Calculated properties

EtSH adsorbed on α-cristobalite SiO2(101) with 4.9 single silanols per nm², adsorbed without dissociation, 0.61/nm²
functional: r2SCAN+rVV10
deformation energy of the surface: 0.08 eV
adsorbate deformation energy: 0.00 eV
interaction energy between the deformed adsorbate and the deformed surface: -0.70 eV
nonlocal dispersion component of E_ads: -0.22 eV

COS/Si(100)-(2×1) with OH and H on opposite ends of each dimer and every OH on the same side of the row, adsorbed without dissociation, 0.85/nm²
functional: r2SCAN+rVV10
remark: at best metastable, as a reacted form is lower in r2SCAN+rVV10
deformation energy of the surface: 0.02 eV
adsorbate deformation energy: 0.00 eV
interaction energy between the deformed adsorbate and the deformed surface: -0.29 eV
nonlocal dispersion component of E_ads: -0.13 eV
adsorption-induced change in zero-point energy: 0.01 eV
largest harmonic wavenumber of the adsorbed species: 2098 cm⁻¹